Mo6Mn4CoPd (I4/mmm) / r2SCAN meta-GGA (remark: doubtful: a missing or small moment may come from starting with too little spin, or none) / wavenumber of the lowest-lying optical phonon at the Brillouin zone centre (negative if imaginary) 91.84 1/cm
TeSe<sub>2</sub> (Cmmm) / DFT-LDA / DOS within ~0.2 eV of E<sub>F</sub> 0.643 states/eV per atom / avg. Fermi velocity v<sub>F</sub> 4.289 10⁵ m/s
Ga<sub>2</sub>B<sub>4</sub>As<sub>3</sub>Sb<sub>3</sub> (P3m1), +2% biaxial strain in the (0001) plane / rMGGAC / theoretical energy band gap 0.64 eV
Zn<sub>3</sub>MgS<sub>2</sub>Se<sub>2</sub> (R3m), +1% uniaxial strain along [0001], other dimensions held / GW (G₀W₀@r2SCAN) / theoretical energy band gap 2.86 eV
BaMgBiH (P3m1) / RPA@r2SCAN / enthalpy of formation -0.80 eV per atom
Al<sub>8</sub>HfSc<sub>3</sub> (P3m1) / MACE-MPA-0 (machine-learned potential) / bulk modulus 107 GPa
ordered Ba<sub>0.5</sub>Ca<sub>0.5</sub>F<sub>2</sub> (I4<sub>1</sub>/amd) / DFT-LDA (remark: doubtful) / directional harmonic mean hole mass ⟨1/m<sub>h</sub>*⟩⁻¹ 2.815 m₀
Ni<sub>2</sub>HfSi<sub>2</sub> (I4/mmm), at 10 GPa / r2SCAN-L / average volume per atom 12.8 Å³ per atom
Mo<sub>2</sub>HfWS<sub>8</sub> (P-6m2) / r2SCAN+D3(BJ) (remark: without LO-TO splitting) / highest phonon wavenumber at q = 0 (without LO–TO splitting) 458 1/cm
Nb<sub>2</sub>WC<sub>3</sub> (Amm2) / PET-OMat-S (machine-learned potential) / average volume per atom 11.3 Å³ per atom
B<sub>2</sub>CSe (I-42d) / GW (G₀W₀@HSE06) / theoretical energy band gap 1.87 eV
Mo<sub>2</sub>LaCsO<sub>8</sub> (P-3m1) / MACE-MPA-0 (machine-learned potential) / elastic stiffness constant C<sub>44</sub> 15.29 GPa / Hill-averaged Poisson ratio 0.248 / v<sub>L</sub> (polycrystal) 3.428 km s⁻¹ / transverse acoustic velocity v<sub>T</sub> in polycrystalline form 1.984 km s⁻¹ / Θ<sub>D</sub> (elastic) 226.0 K
Rh<sub>3</sub>TiZr<sub>2</sub> (P4/mmm) / DFT (PBEsol) / theoretical energy band gap 0.00 eV
Ta2HfVN4 (P4mm) / MACE-MPA-0 (machine-learned potential) / elastic stiffness constant C<sub>44</sub> 74.59 GPa / Hill-averaged Poisson ratio 0.347 / v<sub>L</sub> (polycrystal) 5.981 km s⁻¹ / transverse acoustic velocity v<sub>T</sub> in polycrystalline form 2.897 km s⁻¹ / Θ<sub>D</sub> (elastic) 440.7 K
RhCsTe<sub>2</sub> (R-3m) / r2SCAN meta-GGA / directional harmonic mean hole mass ⟨1/m<sub>h</sub>*⟩⁻¹ 0.758 m₀
InLuRbFrI<sub>6</sub> (F-43m) / DFT (PBEsol) / enthalpy of formation -1.38 eV per atom
Cd2Zn3S2Te3 (R3m), +0.8% biaxial strain in the (0001) plane / HSE06 hybrid DFT / theoretical minimum direct band gap 1.006 eV / energy relative to the unstrained structure 1.033 meV/atom / mean in-plane stress σ<sub>∥</sub> (positive = tensile) 0.742 GPa
Li<sub>2</sub>PtCa (P4/mmm) / MACE-MPA-0 (machine-learned potential) / bulk modulus 38 GPa
SnAg<sub>2</sub>CuSe<sub>4</sub> (I-4) / PET-OMat-S (machine-learned potential) / polycrystalline shear modulus in the Voigt-Reuss-Hill approximation 12.67 GPa / VRH-averaged elastic modulus E 35.09 GPa / elastic stiffness constant C<sub>11</sub> 62.14 GPa / elastic stiffness constant C<sub>12</sub> 47.88 GPa / elastic stiffness constant C<sub>13</sub> 44.85 GPa / elastic stiffness constant C<sub>33</sub> 58.91 GPa
GaNiO<sub>3</sub> (P6<sub>3</sub>/mmc) / DFT (PBEsol) / wavenumber of the lowest-lying optical phonon at the Brillouin zone centre (negative if imaginary) 89.81 1/cm
BaYF5 (P4/mmm), -2.25% biaxial strain in the (001) plane / SevenNet-l3i5 (machine-learned potential) / average volume per atom 14.4 Å³ per atom
Nb2CuCS2 (P3m1) / HSE06 hybrid DFT / DOS within ~0.2 eV of E<sub>F</sub> 0.178 states/eV per atom
half-Heusler PtTiGe (F-43m), +1.5% uniaxial strain along [110], other dimensions held / B1WC / theoretical energy band gap 1.73 eV
InAl3P4 (P3m1), +6.75% shear strain between [0001] and [1-100] / PET-MAD-S 1.6 (machine-learned potential) / energy relative to the unstrained structure 10.93 meV/atom / shear component of the stress tensor 2.369 GPa